Simulation summary

With HSE06 hybrid DFT, we obtain for orthorhombic AgGaTeSe in #24 a computed band-gap energy of 1.3 eV.
With HSE06 hybrid DFT, we obtain for trigonal SrZn2As2 in #164 a computed band-gap energy of 1.1 eV.
Calculations on monoclinic HgCd2Te3 in #9 with GW (G₀W₀@r²SCAN) yield a computed band-gap energy of 1.0 eV.
With HSE06 hybrid DFT, we obtain for rhombohedral Mn2FeTi3(PO4)6 in #146 a computed band-gap energy of 1.2 eV.
Calculations on LiLa2MoO6 in P21/c with HSE06 hybrid DFT yield a computed band-gap energy of 1.6 eV.
With r2SCAN meta-GGA, we obtain for rhombohedral magnesium hexafluorogermanate in #148 a computed band-gap energy of 7.2 eV.
With HSE06 hybrid DFT, we obtain for Sr4Ti3Nb2O15 in R-3m a computed band-gap energy of 3.2 eV.
Calculations on tetragonal ZrOTe in #129 with HSE06 hybrid DFT yield a computed band-gap energy of 1.3 eV.